We ran RPBE on the (001) surface of Ta3Ag (space group C2/m) (slab: large) and found that its adsorption energy of O by RPBE is -0.39 eV.

We ran RPBE on the (-111) surface of Pt12AlSn8Sb3Te12 (space group P1) (slab: large) and found that its adsorption energy of O by RPBE is 0.75 eV, its adsorption energy of CO by RPBE is -0.95 eV and its adsorption energy of O less that of CO by RPBE is 1.70 eV.

When the (0 0 1) surface plane of Pd5SmSi (space group No. 123) is calculated with RPBE, the adsorption energy of O by RPBE is -0.96 eV, the adsorption energy of CO by RPBE is -1.24 eV and the adsorption energy of O less that of CO by RPBE is 0.27 eV.

We ran RPBE on Al3Cu2Ni (space group No. 164) (slab: large) and found that its adsorption energy of O by RPBE is -0.52 eV.

When ordered W0.5Mo0.5NiP2 (space group No. 59) (slab: large) is calculated with RPBE (remark: −0.69 eV on another face), the adsorption energy of O by RPBE is -0.33 eV.

We ran RPBE on the (0 0 1) surface plane of Cu4As7TeO24 (space group No. 5) (slab: large) (remark: relaxed again to a volume 10% larger than its try's) and found that its adsorption energy of O by RPBE is 3.52 eV, its adsorption energy of OOH by RPBE is 3.82 eV and its adsorption energy of O less that of OOH by RPBE is -0.29 eV.

We ran RPBE on the (0001) surface of Hf35TlSn3GeC28Sb10 (space group R3) (slab: large) (remark: relaxed again to a c axis 8% longer than its try's) and found that its adsorption energy of O by RPBE is 0.68 eV.

When the (0 0 1) surface plane of Cu7V10Mg (space group No. 38) is calculated with RPBE, the adsorption energy of O by RPBE is -0.58 eV, the adsorption energy of CO by RPBE is -0.56 eV and the adsorption energy of O less that of CO by RPBE is -0.01 eV.

We ran RPBE on the (0 0 1) surface plane of Cr2FeO4 (space group No. 141) and found that its adsorption energy of O by RPBE is -0.66 eV, its adsorption energy of CO by RPBE is -0.76 eV and its adsorption energy of O less that of CO by RPBE is 0.10 eV.

When the (0 1 0) surface plane of AuAgPt2Ni (space group No. 65) (slab: large) is calculated with RPBE, the adsorption energy of O by RPBE is 2.56 eV, the adsorption energy of OOH by RPBE is 4.26 eV and the adsorption energy of O less that of OOH by RPBE is -1.70 eV.

We ran RPBE on the (0001) surface plane of Al2PtLi2 (space group No. 166) and found that its adsorption energy of O by RPBE is -1.33 eV.

We ran RPBE on the (0001) surface plane of Pt7Ni2 (space group No. 162) and found that its adsorption energy of O by RPBE is 1.98 eV, its adsorption energy of OOH by RPBE is 4.22 eV and its adsorption energy of O less that of OOH by RPBE is -2.24 eV.

When the (1 0 0) surface plane of Mo4SiB4 (space group No. 115) is calculated with RPBE, the adsorption energy of O by RPBE is -1.48 eV.

When the (1 0 0) surface plane of Co7Mn (space group No. 225) (slab: large) is calculated with RPBE, the adsorption energy of O by RPBE is -0.43 eV.

We ran RPBE on Cu12Pd5As6 (space group No. 157) (remark: +0.71 eV on another face) and found that its adsorption energy of O by RPBE is 0.99 eV.

We ran RPBE on the (1 1 1) surface plane of L12 Al3Sc (space group No. 221) and found that its adsorption energy of O by RPBE is -1.76 eV.

When the (0 0 1) surface plane of Mo5TaHTe8 (space group No. 2) is calculated with RPBE, the adsorption energy of O by RPBE is -0.52 eV, the adsorption energy of C by RPBE is 3.04 eV and the adsorption energy of C less that of O by RPBE is 3.57 eV.

When the (114) surface of LaPd5Cu2 (space group I4/mmm) is calculated with RPBE, the adsorption energy of O by RPBE is 0.55 eV, the adsorption energy of CO by RPBE is -1.59 eV and the adsorption energy of O less that of CO by RPBE is 2.13 eV.

When the (010) surface of Y2CdGa3Ge (space group Cmmm) is calculated with RPBE, the adsorption energy of O by RPBE is -1.01 eV.

When the (2 0 1) surface plane of Ga6La (space group No. 12) is calculated with RPBE, the adsorption energy of O by RPBE is -0.68 eV.

When the (1 0 0) surface plane of Co2AgO4 (space group No. 227) is calculated with RPBE, the adsorption energy of O by RPBE is 2.34 eV, the adsorption energy of Cl by RPBE is -0.27 eV and the adsorption energy of O less that of Cl by RPBE is 2.61 eV.

We ran RPBE on the (0 0 1) surface plane of ordered Zr3Si2Se0.25S0.75 (space group No. 2) (slab: large) and found that its adsorption energy of O by RPBE is -0.23 eV.

We ran RPBE on the (001) surface of Pt8Ag14F (space group P2/m) and found that its adsorption energy of O by RPBE is 2.60 eV, its adsorption energy of OOH by RPBE is 4.22 eV and its adsorption energy of O less that of OOH by RPBE is -1.62 eV.

When the (0 0 1) surface plane of BiTa2 (space group No. 129) (slab: large) is calculated with RPBE, the adsorption energy of O by RPBE is 0.94 eV.